Computed values

When MnRh4 (I4/m) is calculated with DFT-r2SCAN, the C11 is 364 GPa, the C12 is 146 GPa, the C13 is 176 GPa, the C33 is 340 GPa, the C44 is 162 GPa and the C66 is 132 GPa. We ran r2SCAN+rVV10 on RbPu3I8 (R-3m, rhombohedral) and found that its shortest Pu–I bond length is 3.18 Å and its shortest Rb–I bond length is 3.47 Å. We ran DFT-HSE06 on CaWON2 (P1, triclinic) and found that its computed minimum vertical gap between the valence and conduction bands is 3.76 eV, its computed electronic band gap Eg with SOC included is 3.52 eV and its computed minimum direct band gap with spin-orbit coupling is 3.71 eV. We ran DFT-r2SCAN on TaNbFe (I4mm, tetragonal) and found that its total DOS at the Fermi energy calculated with SOC is 0.45 per eV per atom and its E_coh with spin-orbit coupling is 6.15 eV atom⁻¹.